We ran r²SCAN with HSE06 band edges on C on As's site in FeAs4 (C2221) (site 8c at 0.22 0.48 0.7, in the growth that favours it most) and found that its formation energy with Fermi level at valence band top (charge 0) is 3.69 eV and its formation energy with Fermi level at valence band top (charge -1) is 3.70 eV. When BaVO₆As(010) surface (P2₁/c) (O-terminated, with Ba beneath) is calculated with r²SCAN, the filled surface states above valence top is 0.39 eV and the tensile surface stress averaged over directions is 0.5 N/m. We ran r²SCAN on the magnesium zinc nitride Mg₈ZnN₆ (P6₃/mcm) and found that its calculated band gap is 1.53 eV. We ran HSE06 on the H interstitial in magnesium indium tin arsenide MgIn₂SnAs₄ (I-42m) and found that its transition level above valence band (+1/0) is 0.92 eV and its transition level below conduction band (+1/0) is 0.00 eV. When Ga vacancy in Ca5Ga2Sb6 (Pbam) (in the growth that favours it most) is calculated with r²SCAN+rVV10 with HSE06 band edges, the formation energy with Fermi level in mid gap is 0.84 eV. We ran HSE06 on YAsP₄(100) surface (P2₁/m) (Y-terminated, with As beneath, from the bulk band edges) and found that its ionization energy is 5.32 eV. We ran r²SCAN on C on Al's site next to Cl on O's site in alpha-Al2O3 (R-3c) (remark: C_Al–Cl_O(-2) can rearrange into a lower defect; C_Al–Cl_O(-2) has rearranged away from the named sites; C_Al–Cl_O can rearrange into a lower defect; the host may rearrange around C_Al(-3)) and found that its binding energy (positive if they attract) (C_Al(-3) + Cl_O(+1) → C_Al–Cl_O(-2)) is 3.23 eV. When the (0001) facet of Mg₄PdAu₃ intermetallic (R-3m) (Au-terminated, with Mg, Au and Mg beneath) is calculated with r²SCAN, the work function is 4.22 eV.